First-principles data

[r2SCAN ΔSCF on r2SCAN+rVV10 geometries] hydroxyl-covered monoclinic HfO2(001) with a bridging OH density of 7.6 × 10¹⁴ cm⁻², surface Hf atom (bonded to 7 O; 1.3 Å below the adsorbate-free surface's top heavy atom) beside reacted XeF2 (split into Xe (with no bond to the surface) and 2 × F (on Hf)), adsorbate coverage of 0.95 per nm² (remark: its lab check passed, but had no case like this; other products may be lower; less sure for a transition metal in a compound): XPS chemical shift of Hf 4f7/2 from the substrate component = 0.35 eV, initial-state contribution to the Hf 4f7/2 core-level shift relative to the substrate peak = 0.14 eV, ΔBE_final(Hf 4f7/2) vs. substrate peak = 0.21 eV